tetragonal CuTl2NaI4 (#121) (without spin polarization) was studied in r2SCAN+rVV10, where its volume per atom equals 33.1 A^3/atom.
cubic ordered Ge0.875Si0.125 (#215) was studied in r2SCAN+rVV10, where its volume per atom equals 22.2 A^3/atom.
Within r2SCAN+rVV10, trigonal Ba2SbTe2F3 (#156) is found to have a volume per atom of 26.2 A^3/atom.
Within r2SCAN+rVV10, tetragonal IrBaB (#129) is found to have a volume per atom of 25.0 A^3/atom.